a mean-field microkinetic model on rev-vdW-DF2 (worse than guessing on published processes) predicts that thermal ALD of Rh on Rh(211) from RhCp(CO)2, then O2, then H2 (doses: 10 Pa for 2 s then 100 Pa for 10 s then 100 Pa for 10 s, with 5 s purges) (remark: this model missed its lab check; every site acts as a step edge in the model; the precursor already loosens a ligand as it lands; the model has no sink for the precursor's carbon, so any that stays limits growth; saturation is unsure, as dense layers rebuild the surface; no growth of Rh, with solid C favoured; that may be false, as this functional puts deposition too far uphill) has a net Rh GPC at 100 °C of 0.00 atoms/nm². r²SCAN predicts that SiO2 (P41212) (α-cristobalite structure, in shear on (001) along [010], other stresses relaxed) has a shear stress (true) at 1.4% applied shear strain of 1.04 GPa, a shear stress (true) at 2.4% applied shear strain of 1.85 GPa, a shear stress (true) at 3% applied shear strain of 2.24 GPa, a shear stress (true) at 3.5% applied shear strain of 2.63 GPa, a shear stress (true) at 4.4% applied shear strain of 3.23 GPa and a shear stress (true) at 5.2% applied shear strain of 3.80 GPa. PBEsol on HSE06 geometries gives a P(Si)-V(C) pair in 3C-SiC (3C polytype, charge +2, spin 1/2, about C3v symmetry, nucleus: P with 3 C at 1.82 Å, part of the defect and with the most spin) (remark: the isotropic part lacks core polarization; in a test radical the isotropic part was over 25% off the all-electron value) an isotropic ³¹P hyperfine coupling constant of 904 MHz and a dipolar ³¹P hyperfine coupling T (A∥ = A_iso + 2T) of 121 MHz. r2SCAN on HSE06 geometries predicts that an Au(Si)-Cr(i) pair in Si (charge -1, spin 2, about Cs symmetry, nucleus: Si with 4 Si at 2.32 to 2.44 Å and 1 Cr at 2.49 Å, 2.49 Å from the atom with the most spin, mean of 2 alike) (remark: sensitive to the k-mesh) has an integrated spin magnetization in the atom's Voronoi volume of 0.110 electrons.